Computed values

Within optB88-vdW//rev-vdW-DF2, the reaction Ti(C2H4)I3* → TiI3* + C2H4* on Al-terminated Al3Ti(110) (remark: this method puts whole depositions too far uphill) is found to have a reaction energy (each species adsorbed separately) of 0.23 eV. Br atom transfer from adsorbed SiBrI3 to the Si-terminated Mo3Si(110) surface, leaving SiI3* was studied in rev-vdW-DF2 (remark: not checked against measurements), where its reaction energy (each species adsorbed separately) equals -0.38 eV. the surface reaction SiF(CH3)3_ads → SiF(CH3)2_ads + CH3_ads over Ir(111) was studied in rev-vdW-DF2 (remark: not checked against measurements), where its reaction energy (each species adsorbed separately) equals -0.86 eV. Within PBE0-D3(BJ) on r²SCAN+rVV10 geometries, the reaction Si-CH3 + HBr → Si-Br + CH4 of one molecule with one Si-CH3 bond in hydrogenated amorphous silicon carbonitride (SiCN:H) with 39% H (modelled as Si36N22C28H54) (mean over 3 typical bonds) (remark: the same calculation in r2SCAN+rVV10 missed its lab check on reaction energies; the glass is a bond-switching model) is found to have a reaction energy (from the free gas and the empty glass, with the by-product removed to the gas, negative if favourable) of -1.24 eV. The etch step *OH + *OH → *O + H2O(g) (H2O forming from OH and a neighbouring OH; once the site has reacted with 2 HCl) on bare (100) surface of MgO (1.41 nm² cell) was studied in rev-vdW-DF2//r²SCAN+rVV10 (remark: not checked against measurements; the initial surface may have a lower form), where its reaction energy (to the separated products) equals 1.57 eV and its reaction energy (to the adsorbed products, before desorption) equals 1.62 eV. the CH3NCHO + O → CH3NCO + OH reaction with all species adsorbed on Cu(111) was studied in optB88-vdW//rev-vdW-DF2 (remark: not checked against measurements), where its reaction energy (each species adsorbed separately) equals 0.36 eV. the surface reaction Al(CH3)3_ads → Al(CH3)2_ads + CH3_ads over Mo(321) was studied in RPBE//rev-vdW-DF2 (remark: this method puts whole depositions too far uphill), where its reaction energy (each species adsorbed separately) equals -0.83 eV. Within RPBE//rev-vdW-DF2, the reaction Ti(CH3NCH2)(N(CH3)2)3* → Ti(N(CH3)2)3* + CH3NCH2* on Si-terminated C49-TiSi2(021) (axes a < c < b) (remark: this method puts whole depositions too far uphill) is found to have a reaction energy (each species adsorbed separately) of -0.25 eV. the reaction Mo(N(CH3)2)(NH2)* → Mo(N(CH3)2)(NH)* + H* on Mo/N-terminated β-Mo2N(001) was studied in optB88-vdW//rev-vdW-DF2 (remark: this method puts whole depositions too far uphill), where its reaction energy (each species adsorbed separately) equals 0.03 eV. H atom transfer from adsorbed CH2CCH to the Al-terminated RuAl(100) surface, leaving CHCCH* was studied in optB88-vdW//rev-vdW-DF2 (remark: not checked against measurements), where its reaction energy (each species adsorbed separately) equals 0.48 eV. The reaction SiHCl3 → SiHCl2* + Cl* on clean p(2×2)-reconstructed Ge(100) surface with asymmetric dimers (1.28 nm² cell) was studied in r²SCAN+rVV10 (remark: not checked against measurements), where its reaction energy (from the separated reactants to the adsorbed products) equals -1.64 eV. the reaction SiCl2I* → SiClI* + Cl* on Ru/Si-terminated CsCl-type RuSi(110) was studied in rev-vdW-DF2 (remark: not checked against measurements), where its reaction energy (each species adsorbed separately) equals 0.64 eV.